Computed values

Task: estimate the DFT-r2SCAN result for AgBi$_2$FeS$_5$ (P2/m).
Answer: ΔH$_f$ -0.4 eV atom⁻¹

Task: estimate the DFT-HSE06 result for NaLi$_2$Zn$_3$P$_3$ (R3m).
Answer: calculated E$_g$^dir 1.99 eV

Task: estimate the DFT-r2SCAN result for Cs$_2$AgCuCl$_5$ (P4/mmm).
Answer: D$_{calc}$ 3.81 g/cm^3, atomization energy per atom 3.06 eV atom⁻¹ and density of states at the Fermi level 0.031 per eV per atom

Task: estimate the DFT-PBE result for Cr$_2$Rh$_4$ZnGe (P4/mmm).
Answer: net magnetization 0.0 μB/atom